Formula, Case, Functional, Remark, (+2/0) thermodynamic transition level below the conduction band edge [eV], "Thermodynamic transition level ε(+2/0) measured downwards from the CBM, after any downhill hop in each charge state [eV]", "+2/0 transition level below the conduction band, with both charges kept at one site [eV]"
a-InGaZnO4 containing one V_O (cooling rate = 3 K/ps), average over sites, HSE06 (relaxed in HSE06), "a learned potential made the glass; not checked against measurements; the RPA puts such levels lower in energy; leaves out sites that trap nothing, so probably too deep for the whole film; some of its traps are shallow in r2SCAN, and may ionise in a larger cell", -0.06, -0.19, 0.17